crystal; theory; CBO (β-Al0.25In0.25Ga1.5O3 − β-AlGaO3) [eV]; calculated band gap Eg of β-AlGaO3 [eV]; calculated band gap Eg of β-Al0.25In0.25Ga1.5O3 [eV]
β-AlGaO3/β-Al0.25In0.25Ga1.5O3 heterostructure, coherently strained to (010)-oriented β-Ga2O3; a dielectric-dependent hybrid with spin–orbit coupling; -1.102; 6.116; 5.016